First-principles data

## C in Fd-3m, cubic, substitutional strontium
DFT-r2SCAN results
remark: this charge state isn't settled
closest strontium–carbon distance, charge state -1: 1.96 Å
Sr displacement from the ideal lattice site, charge state -1: 0.28 Å
closest strontium–carbon distance, charge state -2: 2.00 Å
Sr displacement from the ideal lattice site, charge state -2: 0.09 Å